We ran TPSSh on B4NP2As (Cm) and found that its theoretical band-gap energy is 0.97 eV.
When TaNbAu8 (Cmmm) is calculated with SCAN, the theoretical band-gap energy is 0.00 eV.
We ran mBJ on SrSbBiO6 (P312) (uniaxial strain ∥ [11-20]: +1.5%) and found that its theoretical band-gap energy is 3.13 eV.
When MgIrGa (I4mm) (+2% isotropic strain within the (001) plane) is calculated with PBEsol, the theoretical band-gap energy is 0.00 eV.
We ran HSE06 on YTeF (Pnma) (cell parameters taken from YSeF) and found that its theoretical band-gap energy is 1.95 eV.
We ran LDA on As4S3O (P1) (+1.5% biaxial strain in the (001) plane) and found that its theoretical band-gap energy is 0.00 eV.
We ran r2SCAN+rVV10+SOC on CaTlI3 (P21/m) and found that its theoretical band-gap energy is 3.09 eV.
We ran HSE06 on MgLaCu2Ge2 (P-3m1) and found that its theoretical band-gap energy is 0.00 eV.